First-principles data

hydroxylated α-Al2O3(0001), with 15.3 bridging OH per nm², F atom (bonded to Nb; accepting an H bond from O; one of 5 alike) of intact adsorbed NbF5, coverage 0.73 per nm² by PBEsol ΔSCF on r2SCAN+rVV10 geometries (remark: its lab check passed, but had no case like this; a bond of the surface opens; less sure, as electrons probably drifted into a level that the hole pulls down) => binding energy Eb of the fluorine 1s level with respect to the vacuum level of the surface without adsorbates (calibrated to one measured line) 690.03 eV
α-cristobalite SiO2(101) with OSiMe3 and OH coverages of 2.4 and 2.4 nm⁻², F atom (bonded to Si of the surface) of reacted NF3 (split into CH3F2N (with CH3 from the slab, with no bond to the surface) and F (on Si)), θ = 0.61 nm⁻² by PBEsol ΔSCF on r2SCAN+rVV10 geometries (remark: its lab check passed, but had no case like this; one of several forms of this termination; other products may be lower) => binding energy Eb of the fluorine 1s level with respect to the vacuum level of the surface without adsorbates (calibrated to one measured line) 690.93 eV